Calculated properties

## amorphous HfO2 with 6.7 OH per nm², reaction O-H* + HfCp(NMe2)3 → O-Hf(C5H5)(NMe2)2* + HNMe2 (HfCp(NMe2)3 = (cyclopentadienyl)tris(dimethylamido)hafnium) at a full inhibitor layer of acetic acid (bound by AcOH + OH* → C2H3O2* + H2O; 6.7 per nm²), less one molecule per cell,, 1.19 nm² cell, gas at 10 Pa
transition-state theory on r2SCAN+rVV10 results
remark: not checked against measurements; a surface atom is drawn up, over an unknown barrier; from a constrained structure, not a true saddle; one patch of a glass that a learned potential made; the inhibitors move aside, over an unknown barrier; the top may be a constrained point on the way into the layer; with estimated vibrations
Arrhenius activation energy referenced to the adsorbed state at 250 °C: 2.00 eV
log10 of the forward rate constant from the adsorbed state (s⁻¹) at 250 °C: -11.2
log10 of the reactive sticking coefficient at 250 °C: -23.9

## clean (111) surface of copper, reaction Ru(PhEt)(Et-chd) → Ru(PhEt)* + Et-chd* (Ru(PhEt)(Et-chd) = (1-ethyl-1,4-cyclohexadiene)(ethylbenzene)ruthenium) at a full inhibitor layer of acetylacetone (enol) (bound by Hacac → C5H7O2* + ½ H2; 2.7 per nm²), 1.48 nm² cell
r2SCAN+rVV10 results
remark: a spectator ligand has slipped on or left its metal; an unconfirmed saddle; the inhibitors move aside, over an unknown barrier
QTAIM charge of the reacting Ru atom at the transition state: 0.32 e

## clean (110) surface of tungsten, reaction MoCl5 → MoCl4* + Cl* at a full inhibitor layer of octylphosphonic acid (bound by OctPO3H2 → PC8H18O3* + ½ H2; 5.4 per nm²), less one molecule per cell,, 1.48 nm² cell, gas at 10 Pa
transition-state theory on optB88-vdW//r2SCAN+rVV10 results
remark: not checked against measurements; an inhibitor lifts off the surface, over an unknown barrier; from a constrained structure, not a true saddle; includes a rearrangement of the surface; other bonds change too; the adsorbed precursor is ionized, so this holds only at about one per cell; the inhibitors move aside, over an unknown barrier; the reference layer relaxed to a lower form; the top may be a constrained point on the way into the layer; the top may be too high; with estimated vibrations
log10(net TOF / s⁻¹) at 250 °C, without competing reactions: -2.6
log10(net TOF / s⁻¹) at 400 °C, without competing reactions: -1.1
log10(net TOF / s⁻¹) at 550 °C, without competing reactions: -1.1

## clean TiN (100) facet, reaction [C5H8N]* + Ru(tmm)(CO)3 → [C5H8N]Ru(tmm)(CO)2* + CO (Ru(tmm)(CO)3 = tricarbonyl(trimethylenemethane)ruthenium) at a full inhibitor layer of pentanenitrile (bound by BuCN → C5H8N* + ½ H2; 2.8 per nm²), 1.78 nm² cell, gas at 10 Pa
transition-state theory on optB88-vdW//r2SCAN+rVV10 results
remark: not checked against measurements; its electronic state is in doubt; with estimated vibrations
Arrhenius activation energy referenced to the adsorbed state at 250 °C: 1.85 eV
log10 of the forward rate constant from the adsorbed state (s⁻¹) at 250 °C: -4.7